First-principles data

| formula | theory | remark | reaction energy for separately adsorbed reactants and products [eV] |
|---|---|---|---|
| N–O bond scission of NO* to N* + O* over the Al/Co termination of CoAl(110) | optB88-vdW//rev-vdW-DF2 | not checked against measurements | -2.38 |